DFT results

beta-SiC, +4.5% biaxial strain in the (110) plane, other dimensions held by EDIP (force field) => total energy per atom referenced to zero strain 71.91 meV atom⁻¹, average in-plane stress (σ$_{xx}$ + σ$_{yy}$)/2 (tensile > 0) 23.40 GPa
AlB2-type LuB$_{2}$ in No. 191 by r2SCAN (remark: without LO-TO splitting) => maximum zone-center phonon frequency (no LO-TO splitting) 685 cm-1